Crystal & Space group & Case & Method & Remark & Computed energy gap between occupied and unoccupied states [eV] \\
\hline
atokite (Pd3Sn) & - & Mo incorporated on the Pd sublattice, 1 out of 24 & MS1 & doubtful: the moment doesn't fit the electron count, so bands are partly filled on this k-mesh & 0.000 \\
AgIn5S4Se4 & P-42m, No. 111 & neutral Cu in an interstitial position, 28-site supercell & DFT-LDA & - & 0.000 \\